When a (100)-oriented surface of BaAg2GaSn (space group P4/nmm) (9.5 Å slab) is calculated with DFT (r2SCAN), the surface energy is 0.68 J/m2.
When a (001)-oriented surface of LuNbO4 (space group C2/m) (13.5 Å slab) is calculated with DFT (PBEsol), the surface energy is 1.06 J/m2.